Relaxed structures from a DFT study of an N vacancy near the interface of Si3N4 on GaN(1-100)

They can include metastable forms and reference structures, such as a clean host or a free molecule. Learned potentials proposed many of the starting structures, and made any amorphous part.

A periodic cell (Ga160H36N299Si100, charge -2, net moment 1 μB), relaxed in HSE06:
595
Lattice="12.7344 10.3688 0 -12.7344 10.3688 0 -0.7444 -0.0573 24.4299" pbc="T T T"
H 7.732 9.934 0.013
Ga -8.087 12.894 0.177
Ga -1.766 2.45 0.532
Ga -1.794 12.814 0.532
Ga 4.689 12.767 0.46
Ga -4.97 12.992 0.453
Ga 7.798 12.951 0.459
N 4.57 14.827 0.529
N -11.29 9.625 0.604
N 1.434 9.62 0.643
Ga 1.513 2.557 0.653
N -1.891 4.459 0.748
N -5.03 4.599 0.695
N 1.316 4.589 0.653
N -1.884 9.685 0.696
N 10.873 9.703 0.704
Ga 1.489 12.876 0.667
N -1.891 14.832 0.749
N 1.302 14.94 0.696
N -4.991 14.986 0.724
N -7.99 9.678 0.824
Ga -8.175 7.747 0.918
Ga -1.882 7.718 0.922
Ga 1.306 7.695 0.904
Ga 4.513 7.675 0.875
N 4.755 9.665 0.877
Ga -1.886 18.103 0.93
Ga 1.292 18.07 0.896
Ga -5.015 7.717 0.95
Ga 7.723 7.74 1.003
N -4.966 9.657 0.966
N 7.798 9.681 0.997
N -0.164 1.935 1.549
Ga -0.182 10.337 1.518
Ga 12.569 10.353 1.516
N -3.395 12.322 1.541
N 9.362 12.33 1.548
N -6.522 12.39 1.514
Ga 2.998 5.2 1.618
Ga -9.674 10.38 1.616
N -9.622 12.325 1.589
N -0.185 12.294 1.556
N 3.112 12.29 1.623
N 6.265 12.355 1.585
Ga 2.96 15.504 1.569
Ga -3.44 5.141 1.727
Ga -0.256 5.15 1.663
Ga 6.063 5.228 1.668
Ga 3.052 10.314 1.654
Ga -3.38 10.387 1.725
Ga 9.381 10.394 1.745
Ga -6.525 10.466 1.749
Ga -3.442 15.522 1.738
Ga -0.283 15.519 1.684
Ga 6.115 15.493 1.678
N 2.922 17.456 1.746
N -6.623 7.06 1.826
N -0.306 7.105 1.836
N 2.885 7.159 1.831
Ga 6.23 10.408 1.806
N -0.301 17.48 1.843
N -3.445 7.08 1.867
N 6.117 7.173 1.871
N -3.426 17.463 1.893
Ga -0.193 2.557 3.426
Ga 3.033 2.591 3.421
N -0.205 9.73 3.428
Ga -3.398 12.94 3.432
Ga -0.211 12.92 3.431
Ga 9.354 12.939 3.443
Ga -6.567 12.981 3.387
N 2.977 14.891 3.441
N -0.193 20.099 3.422
N -3.422 4.51 3.543
N -0.234 4.509 3.502
N 2.947 4.535 3.507
N -9.745 9.711 3.457
N -3.379 9.724 3.547
N 2.985 9.734 3.512
Ga 3.029 12.933 3.452
Ga 6.19 12.944 3.455
N -6.599 14.917 3.509
N -0.236 14.873 3.511
N 6.136 14.886 3.507
Ga -6.6 7.769 3.599
Ga -3.417 7.762 3.634
Ga -0.245 7.767 3.607
Ga 2.939 7.772 3.611
Ga 6.126 7.795 3.639
N -6.567 9.732 3.555
N 9.371 9.732 3.566
N 6.176 9.757 3.622
N -3.417 14.881 3.553
Ga -0.244 18.139 3.612
Ga 2.948 18.119 3.555
Ga 9.322 7.766 3.656
N -1.782 1.942 4.391
N 1.409 1.944 4.37
Ga -1.814 5.155 4.447
Ga 1.365 5.16 4.425
Ga 4.539 5.177 4.426
Ga -11.34 10.364 4.369
Ga -8.173 10.373 4.42
Ga -4.979 10.375 4.446
Ga -1.772 10.357 4.415
Ga 1.375 10.364 4.389
Ga 10.981 10.361 4.423
N -8.134 12.322 4.395
N -4.986 12.323 4.386
N -1.798 12.307 4.39
N 1.399 12.318 4.377
N 4.6 12.325 4.426
N 7.776 12.322 4.417
Ga 1.378 15.519 4.398
Ga 4.543 15.533 4.423
Ga -5.012 5.165 4.453
N -8.201 7.119 4.485
N -5.02 7.117 4.518
N -1.828 7.111 4.527
N 1.343 7.119 4.51
N 4.529 7.133 4.523
N 7.721 7.128 4.538
Ga 4.558 10.376 4.463
Ga 7.779 10.374 4.482
Ga -5.019 15.542 4.45
Ga -1.818 15.522 4.457
N -1.816 17.48 4.537
N 1.366 17.478 4.477
Ga 1.392 2.572 6.227
N -11.351 9.712 6.223
N 1.373 9.718 6.243
Ga 1.387 12.94 6.237
Ga -8.157 12.957 6.24
Ga -4.989 12.95 6.244
Ga -1.791 2.566 6.253
N -5.009 4.529 6.29
N -1.821 4.517 6.291
N 1.37 4.523 6.277
N 4.556 4.538 6.28
Ga -1.826 7.75 6.336
Ga -8.188 7.766 6.306
Ga -5.012 7.763 6.329
Ga 1.358 7.756 6.318
Ga 4.543 7.766 6.334
Ga 7.727 7.761 6.346
N -8.184 9.722 6.255
N -4.983 9.719 6.269
N -1.784 9.71 6.262
N 4.548 9.726 6.291
N 7.761 9.719 6.298
N 10.961 9.71 6.266
Ga -1.8 12.933 6.25
Ga 7.757 12.95 6.269
Ga 4.577 12.956 6.268
N -5.006 14.897 6.291
N -1.815 14.883 6.297
N 1.386 14.893 6.255
N 4.556 14.907 6.273
Ga -1.818 18.118 6.343
Ga 1.372 18.121 6.295
N -0.192 1.927 7.188
Ga -0.219 5.145 7.203
Ga -6.593 5.173 7.219
Ga -3.419 5.152 7.219
Ga 2.966 5.164 7.202
Ga 6.141 5.17 7.219
N -6.604 7.127 7.24
N -3.428 7.107 7.242
N -0.233 7.102 7.232
N 2.948 7.121 7.235
Ga -12.918 10.343 7.184
Ga -3.384 10.348 7.163
Ga -0.198 10.343 7.191
Ga 9.364 10.348 7.176
Ga -9.776 10.359 7.166
Ga -6.584 10.368 7.154
Ga 2.95 10.359 7.185
Ga 6.155 10.367 7.172
N -9.754 12.314 7.178
N -6.575 12.321 7.2
N -3.393 12.303 7.184
N -0.199 12.298 7.19
N 2.975 12.317 7.191
N 6.163 12.324 7.214
N 9.354 12.304 7.195
Ga -3.419 15.518 7.22
Ga -0.21 15.512 7.194
Ga 2.968 15.534 7.202
N -3.418 17.474 7.248
N -0.213 17.469 7.219
N 2.958 17.488 7.218
N 6.134 7.126 7.255
Ga -0.19 2.541 9.047
Ga -3.386 2.559 9.048
N -0.217 4.492 9.04
Ga -9.779 7.761 9.041
N -9.771 9.718 9.003
N -6.583 9.732 8.968
N -3.393 9.688 8.978
N -0.187 9.689 9.03
N 2.957 9.72 9.019
N 6.152 9.733 8.983
N 9.349 9.688 8.987
Ga -3.391 12.926 9.04
Ga -0.194 12.909 9.049
Ga -9.751 12.958 9.024
Ga 2.981 12.959 9.036
N -0.207 14.861 9.033
Ga -0.236 18.099 9.04
N -0.177 20.056 9.023
N -3.443 4.508 9.062
N 2.98 4.538 9.053
Ga -3.451 7.732 9.073
Ga -0.247 7.731 9.051
Ga -6.602 7.776 9.07
Ga 2.949 7.762 9.053
Ga 6.133 7.775 9.08
Ga -6.571 12.968 9.055
Ga 6.165 12.969 9.068
N -6.589 14.911 9.061
N -3.438 14.875 9.062
N 2.984 14.908 9.053
N 6.145 14.913 9.061
Ga -3.445 18.099 9.077
N -1.85 7.052 9.944
Ga -1.805 10.293 9.91
Ga 10.94 10.294 9.907
Ga -8.166 10.405 9.865
Ga -4.98 10.355 9.869
Ga 4.566 10.406 9.875
Ga 7.758 10.356 9.873
Ga -1.822 15.466 9.948
N -1.836 17.42 9.934
N 1.357 17.466 9.947
N -1.785 1.88 9.97
N 1.421 1.912 9.988
Ga -1.829 5.098 9.953
Ga 1.375 5.136 9.961
Ga -5.025 5.159 10.043
Ga 4.573 5.179 10.009
N -8.199 7.133 9.982
N -5.041 7.111 10.037
N 1.347 7.098 9.954
N 4.532 7.133 9.986
N 7.697 7.11 10.037
Ga -11.333 10.326 9.986
Ga 1.393 10.327 9.996
N -1.79 12.249 9.968
N -4.974 12.318 9.991
N 1.416 12.283 9.995
N 7.764 12.321 9.998
N -8.179 12.363 10
N 4.555 12.367 10.011
Ga -5.024 15.527 10.04
Ga 1.378 15.504 9.965
Ga 4.576 15.548 10.015
N -4.979 9.684 11.636
N 7.756 9.686 11.637
N -8.121 9.779 11.638
N 4.61 9.781 11.646
N -1.794 9.586 11.691
N 10.949 9.588 11.686
Ga -1.765 2.457 11.829
Ga 1.457 2.523 11.832
N -1.844 4.399 11.755
N 1.398 4.467 11.783
Ga -1.907 7.643 11.768
Ga 1.293 7.734 11.762
Ga -8.25 7.823 11.784
Ga 4.482 7.823 11.788
Ga -1.765 12.827 11.828
Ga 1.456 12.892 11.841
N -1.834 14.768 11.752
N 1.404 14.837 11.79
Ga -1.897 18.013 11.756
Ga 1.298 18.102 11.753
N -5.08 4.547 11.907
N 4.599 4.614 11.873
Ga -5.084 7.761 11.897
Ga 7.651 7.762 11.894
N -11.3 9.69 11.85
N 1.427 9.693 11.857
Ga -8.172 13.038 11.864
Ga -4.938 12.963 11.855
Ga 4.564 13.037 11.877
Ga 7.796 12.961 11.863
N -5.078 14.915 11.901
N 4.607 14.986 11.882
Ga -6.512 10.414 12.544
N -0.308 6.959 12.636
Ga -3.381 10.142 12.624
Ga 9.358 10.142 12.617
Ga 6.223 10.407 12.551
N -6.564 12.335 12.642
N -0.299 17.328 12.63
N -0.099 1.849 12.745
Ga -0.242 4.959 12.705
N 2.851 7.096 12.708
Ga -12.963 10.245 12.743
N 6.171 12.332 12.651
Ga -0.24 15.326 12.714
N -3.457 17.309 12.744
N 2.854 17.466 12.708
Ga -3.409 4.951 12.798
Ga 2.937 5.162 12.762
N -3.469 6.936 12.77
Ga -0.233 10.246 12.75
Ga -9.599 10.33 12.761
Ga 3.131 10.329 12.77
N -3.356 12.1 12.789
N 9.378 12.1 12.792
N -0.101 12.221 12.755
Ga -3.407 15.326 12.787
Ga 2.943 15.531 12.769
N -6.735 7.369 12.934
N 6.001 7.367 12.926
Ga -6.618 5.298 13.045
Ga 6.107 5.295 13.028
N -9.703 12.293 12.97
N 3.03 12.294 12.981
H -6.574 12.518 13.645
H 6.164 12.508 13.655
N -8.894 9.16 14.134
N 3.835 9.158 14.134
H -0.767 9.87 14.141
H -0.757 20.244 14.137
Si -10.066 7.976 14.235
Si 2.67 7.969 14.241
N -3.784 9.188 14.206
N 8.958 9.186 14.19
N -0.332 4.036 14.34
Si -0.301 7.416 14.305
Si -0.298 17.782 14.297
N -3.456 3.865 14.377
N 3.149 4.338 14.411
Si -3.464 7.532 14.448
Si -7.282 8.549 14.353
Si 5.443 8.543 14.359
N -6.367 9.966 14.369
N 6.368 9.954 14.373
N -3.426 14.242 14.364
N -0.326 14.411 14.357
N 3.174 14.708 14.417
Si -3.459 17.899 14.423
Si -0.111 2.377 14.453
Si 9.572 12.545 14.519
Si -3.154 12.553 14.512
Si -0.109 12.753 14.464
N 1.055 8.436 14.617
Si -9.829 13.024 14.643
N 1.056 18.809 14.617
Si 2.907 13.026 14.656
N -1.859 7.509 14.966
N -6.742 15.349 14.956
N 6.015 15.361 14.991
N -1.856 17.872 14.95
N -1.571 1.766 15.117
N -1.569 12.137 15.121
Si -4.862 10.037 15.189
Si 7.876 10.013 15.189
N 1.396 2.127 15.38
N 0.277 6.279 15.423
N 1.395 12.519 15.396
N 0.286 16.647 15.416
N -4.321 16.67 15.424
Si 4.455 4.422 15.523
N -4.323 6.31 15.49
Si 4.477 14.779 15.532
H -1.562 0.854 15.553
H -1.561 11.226 15.561
N -4.151 11.59 15.628
N 8.583 11.567 15.635
N 2.872 7.138 15.7
N -7.167 7.57 15.749
N 5.549 7.552 15.739
N 2.872 17.516 15.698
Si -0.388 4.818 15.836
N -8.47 13.016 15.796
N 4.266 13.013 15.813
Si -3.56 15.05 15.844
Si -3.578 4.66 15.865
Si -0.377 15.193 15.86
H -1.806 17.65 15.937
Si -5.984 6.303 16.034
Si 6.75 6.282 15.982
H -1.798 7.291 15.952
Si 1.27 7.433 16.104
Si 1.265 17.805 16.1
H -5.406 13.877 16.441
N -1.981 4.853 16.509
N 7.697 9.002 16.53
H 7.304 13.869 16.5
N -1.973 15.234 16.524
H 6.733 8.699 16.637
N -5.053 9.044 16.55
Si -8.54 7.106 16.696
Si 4.179 7.104 16.733
H -6.029 8.801 16.685
N -4.491 3.522 16.892
N -10.536 10.447 16.895
N 2.215 10.465 16.866
N -4.48 13.919 16.864
N 4.235 5.343 16.999
N 4.267 15.732 16.987
Si 1.606 1.725 17.125
H 1.554 4.825 17.096
Si 1.615 12.108 17.143
H 1.571 15.218 17.111
N 0.613 4.461 17.198
N 0.628 14.867 17.236
Si -4.086 12.25 17.301
Si 8.622 12.198 17.311
Si -8.323 12.597 17.461
Si 4.418 12.585 17.481
N 0.783 8.015 17.573
H -2.845 9.789 17.586
N 0.762 18.363 17.575
H 9.859 9.666 17.722
N 6.656 6.18 17.755
Si 1.022 9.721 17.836
N -6.134 6.257 17.891
Si -11.723 9.694 17.865
N -0.71 9.939 17.939
N -0.72 20.285 17.944
Si 8.456 9.371 17.991
Si -4.219 9.475 17.956
N 4.765 10.948 18.044
N -7.97 10.951 17.999
Si -1.886 5.329 18.124
N -8.888 8.088 18.082
N 3.815 8.075 18.11
Si -9.322 9.829 18.093
Si 3.411 9.809 18.102
N -9.899 12.87 18.119
N 2.841 12.881 18.138
Si -1.906 15.708 18.145
N 0.21 1.955 18.232
Si 5.431 5.072 18.189
N 5.622 13.644 18.234
N -2.666 2.074 18.285
N -1.812 7.019 18.333
N -5.014 11.042 18.306
N 7.697 10.972 18.313
N 0.227 12.363 18.268
N -2.644 12.474 18.293
N -7.134 13.636 18.251
Si 5.373 15.446 18.254
N -1.888 17.404 18.329
Si -0.644 8.212 18.501
Si -0.688 18.56 18.484
Si -1.257 1.016 18.705
Si 0.329 3.649 18.673
Si -1.24 11.405 18.718
Si 0.359 14.061 18.726
H 2.347 16.54 18.844
H 2.477 6.118 18.902
N -3.41 5.125 18.98
N 8.305 7.976 18.974
N -4.27 8.071 18.954
Si -6.555 10.671 19.02
N -3.423 15.472 18.999
Si 6.172 10.581 19.06
N -1.184 4.178 19.209
N -10.658 9.822 19.231
N 2.053 9.909 19.206
N -1.168 14.585 19.242
Si -5.875 7.516 19.269
Si -2.787 3.495 19.406
Si -3.196 6.835 19.399
Si 6.662 7.364 19.363
N -6.683 9.024 19.416
Si -2.776 13.875 19.434
Si -3.28 17.193 19.403
Si 3.421 17.353 19.41
N 5.964 8.95 19.474
Si 3.46 6.956 19.589
N 5.111 6.039 19.672
N 4.768 16.211 19.711
Si 2.75 2.922 19.826
N 1.498 4.121 19.845
H -5.208 4.324 19.895
Si 5.806 13.112 19.904
Si 2.759 13.247 19.858
N 1.565 14.528 19.913
H -5.218 14.701 19.903
Si -7 13.207 19.951
N -0.115 8.404 20.095
N -0.154 18.725 20.084
H -7.363 8.945 20.167
H 5.215 8.936 20.164
N -1.685 10.822 20.372
N 11.068 10.832 20.371
Si -11.254 8.912 20.523
Si 1.519 9.013 20.534
N 6.004 11.52 20.524
N -6.819 11.582 20.489
N 4.323 13.629 20.485
N -8.473 13.842 20.487
N -5.765 14.197 20.6
N 6.985 14.165 20.581
N -9.925 7.804 20.807
N 2.882 8.043 20.831
N -3.248 2.82 20.947
H -0.599 3.322 20.934
N -2.735 6.883 21.01
N -5.83 7.208 20.987
N -10.542 12.168 20.969
N 2.149 12.185 21.025
N -3.273 13.197 20.96
H -0.635 13.7 20.991
N -2.784 17.274 21.009
N 6.934 7.227 21.11
Si 4.775 15.151 21.11
Si 4.759 4.989 21.161
H -2.01 6.189 21.203
Si -0.826 9.524 21.191
H -2.044 16.596 21.201
Si -0.857 19.871 21.173
Si 1.732 5.035 21.313
N 3.267 5.742 21.308
H -5.753 6.244 21.266
H -9.814 11.612 21.403
H 2.852 11.589 21.442
H -5.535 16.668 21.408
Si 1.745 15.319 21.472
Si -2.059 1.715 21.571
N -0.564 2.527 21.561
Si -2.109 12.069 21.57
N -0.619 12.871 21.572
N -12.035 9.775 21.807
N 0.725 9.831 21.831
Si -4.723 13.604 21.89
Si 8.044 13.575 21.885
N 3.348 15.551 21.884
Si 1.053 2.335 22.126
N 1.06 6.375 22.222
Si 0.974 12.65 22.174
Si -6.847 11.348 22.273
Si 5.883 11.358 22.317
Si 2.683 7.165 22.38
Si -2.916 7.818 22.39
Si -5.764 8.241 22.432
N 1.158 16.729 22.359
Si -2.97 18.206 22.396
H -1.132 3.86 22.471
Si 6.947 8.275 22.501
N -1.731 9.057 22.542
H -1.188 14.268 22.479
Si 2.614 17.788 22.5
N -1.758 19.427 22.53
N 1.379 3.95 22.576
N -4.192 9.01 22.644
N -6.962 9.543 22.639
N 8.521 9.052 22.7
N 5.749 9.584 22.708
N 1.201 14.263 22.667
N -7.268 15.218 22.737
N 5.591 15.209 22.673
N -4.265 4.583 22.856
N -1.242 4.801 22.864
N -5.628 12.456 22.897
N 7.124 12.457 22.915
N -4.326 14.99 22.857
N -1.298 15.212 22.861
N -10.05 9.14 23.096
N 2.72 9.043 23.198
N -8.319 11.541 23.2
N -2.592 11.679 23.206
N 10.178 11.696 23.204
N 4.419 11.604 23.309
Si 0.398 5.171 23.364
Si -2.885 10.01 23.392
Si 1.282 10.025 23.413
Si 9.853 10.029 23.401
Si -11.493 10.088 23.373
Si 0.321 15.542 23.427
Si 4.084 15.643 23.431
Si -5.722 5.314 23.516
Si -8.535 9.868 23.492
N -11.636 11.777 23.546
Si -2.745 5.137 23.568
N -5.815 7.01 23.639
Si 4.171 9.89 23.552
N 1.095 11.729 23.587
Si -2.808 15.529 23.576
Si -5.812 15.708 23.552
N -2.805 6.8 23.725
N -8.984 6.904 23.672
N 6.868 7.041 23.701
N -2.846 17.193 23.735
N 3.49 6.519 23.791
Si 4.152 4.892 24.017
H 0.143 6.853 24.041
H 0.02 17.189 24.076
H -5.755 9.852 24.409
